crystal  system  method  minimum Ti-Rh internuclear distance [Å]  Bader charge of the Ti solute [e]  normal expansion relative to the clean grain boundary [Å]
Ti at the Σ5 [001] symmetric tilt grain boundary with (210) boundary plane in fcc Rh  substituting for Rh, 1.24 solute atoms per nm²  r²SCAN  2.56  1.55  0.00